{"formula": "zinc-blende indium phosphide", "sg": "F-43m", "case": "carbon–carbon defect pair (C_P–C_P), charge +1, spin 1/2, about Cs symmetry, nucleus: In with 3 P at 2.56 to 2.63 Å and 1 In at 3.08 Å, 4.02 Å from the atom with the most spin", "xc": "DD-PBE0 on HSE06 geometries", "remark": "this charge is never the stable one; the isotropic part lacks core polarization", "isotropic ¹¹⁵In hyperfine coupling a [MHz]": 433, "axial ¹¹⁵In hyperfine coupling b (A∥ = a + 2b) [MHz]": 23.5}
{"formula": "bixbyite indium oxide", "sg": "Ia-3", "case": "bismuth substitutional on indium, charge +1, spin 1/2, on the In site with 6 O at a mean 2.19 Å, about C2 symmetry, nucleus: In with 6 O at 2.15 to 2.20 Å, 3.89 Å from the atom with the most spin, mean of 2 alike", "xc": "HSE06", "remark": "the isotropic part lacks core polarization", "isotropic ¹¹⁵In hyperfine coupling a [MHz]": 16.6, "axial ¹¹⁵In hyperfine coupling b (A∥ = a + 2b) [MHz]": 1.28}